formula	symmetry	case	method	electron work function [eV]
RuB	P-6m2, no. 187	(11-20) surface, 5.7 Å film	PBEsol	4.4